Computed values

| compound | symmetry | system | functional | remark | substitutional energy [eV] |
|---|---|---|---|---|---|
| cubic Ti2Co6B | Fm-3m, no. 225 | palladium-on-cobalt substitution, 1 in 24 | DFT-r2SCAN | doubtful | 0.12 |
| triclinic MgHfZn11 | P-1, no. 2 | silver-on-zinc substitution (site 5 of 7), 1 in 22 | DFT-PBEsol | - | 0.02 |
| trigonal Cd2HgZn3S6 | P3m1, no. 156 | antimony-on-sulfur substitution (next to 1 Hg and 3 Zn), 1 in 18 | MACE-MPA-0+D3(BJ) (machine-learned potential) | - | 2.22 |
| orthorhombic SrLuCuSe3 | Cmcm, no. 63 | phosphorus-on-selenium substitution (5-fold site), 1 in 18 | DFT-PBEsol | - | 1.99 |
| Hf4Ir3Cu | Pmm2 | Mn substituting for Cu, 1 in 4 | optB88-vdW | doubtful: it includes the strain energy of another functional's geometry | 0.73 |
| Sb2Se2Te | R-3m | Ag substituting for Sb, 1 in 14 | r2SCAN+D3(BJ) | doubtful | 0.64 |
| cubic TiMo2Mn | F-43m, no. 216 | vanadium-on-manganese substitution, 1 in 8 | DFT-HSE06 | - | -1.98 |
| orthorhombic Ru2IrCo3 | Amm2, no. 38 | silver-on-ruthenium substitution (site 1 of 2), 1 in 12 | SevenNet-0 (machine-learned potential) | - | 1.53 |